formula & symmetry & case & method & remark & relative change in the (0001) interplanar spacing [%] \\
\hline
In2Al2PSb3 & R3m & -3% biaxial strain in the (0001) plane & r2SCAN & - & 1.677 \\
rhombohedral As$_2$Se$_3$ & #166 & (0001) plane strained biaxially by +1.2% & HSE06+D3 & - & -1.082 \\
In2AlN3 & P-3m1 & -0.8% biaxial strain in the (0001) plane & r2SCAN & - & 0.343 \\
trigonal HfTi$_2$Te$_6$ & #162 & (0001) plane strained biaxially by -2% & r2SCAN+D3(BJ) & - & 1.689 \\
rhombohedral MoSeTe & #160 & (0001) plane strained biaxially by -3% & rev-vdW-DF2 & - & 2.033 \\
hexagonal TiGaB & #187 & (0001) plane strained biaxially by +1% & PBEsol & - & -0.645 \\
CdIr2Sn2 & P-3m1 & +3% biaxial strain in the (0001) plane & r2SCAN & - & -2.571 \\
rhombohedral Cd$_4$Zn$_3$S$_5$Te$_2$ & #160 & (0001) plane strained biaxially by +0.5% & r2SCAN & - & -0.353 \\
rhombohedral ordered Sc$_{0.25}$In$_{0.5}$Al$_{0.25}$N & #166 & (0001) plane strained biaxially by +3.6% & PBEsol & - & -1.717 \\
NaRuF6 & R-3 & -0.5% biaxial strain in the (0001) plane & r2SCAN & - & 0.382 \\
trigonal Mo$_2$CrS$_2$Se$_4$ & #156 & (0001) plane strained biaxially by -3% & r2SCAN+rVV10 & not the ground state; doubtful & 1.472 \\
trigonal In$_2$NP & #156 & (0001) plane strained biaxially by +0.75% & r2SCAN & - & -0.564 \\
rhombohedral Li$_7$TaO$_6$ & #146 & (0001) plane strained biaxially by +2.4% & r2SCAN & - & -1.609 \\
trigonal Ga$_2$AlBSb$_4$ & #156 & (0001) plane strained biaxially by -1% & r2SCAN & - & 0.358 \\
rhombohedral Na$_2$TiTeO$_6$ & #146 & (0001) plane strained biaxially by -2.4% & HSE06 & - & 1.395 \\
trigonal Rh$_2$In$_2$Sn & #164 & (0001) plane strained biaxially by -3% & r2SCAN & - & 3.283 \\
trigonal Hf$_2$TaSe$_3$Te$_3$ & #156 & (0001) plane strained biaxially by -3% & r2SCAN+D3(BJ) & - & 1.382 \\
InAlPAs & R3m & -0.5% biaxial strain in the (0001) plane & r2SCAN & - & 0.270 \\
rhombohedral ordered TiPtGe$_{0.5}$Si$_{0.5}$ & #160 & (0001) plane strained biaxially by -1% & r2SCAN & - & 0.761 \\
rhombohedral ordered Mg$_{0.5}$Zn$_{0.5}$Se & #166 & (0001) plane strained biaxially by +2% & PBEsol & - & -1.276 \\
NiAs-type MgSe & - & (0001) plane strained biaxially by +1% & r2SCAN & - & -0.361 \\
rhombohedral LiSc$_2$TaO$_6$ & #146 & (0001) plane strained biaxially by +2.25% & HSE06 & - & -1.269 \\
rhombohedral InS & #160 & (0001) plane strained biaxially by -1.2% & r2SCAN+D3(BJ) & - & 0.894 \\
rhombohedral ordered GaTe$_{0.5}$Se$_{0.5}$ & #160 & (0001) plane strained biaxially by +3% & HSE06+D3 & - & -3.538 \\